At the r2SCAN+rVV10 level, tetragonal (P42/nmc) HfO2 with Al on 6.25% of the cation sites and Nb on 6.25% of the cation sites (clamped to the polar phase's (001) plane at 0% biaxial strain, in its own lowest orientation, one quasi-random Hf28Al2Nb2O64 cell) (remark: the tetragonal cell is distorted, and is tetragonal only on average) shows an average bond length lav of O of 2.081 angstrom.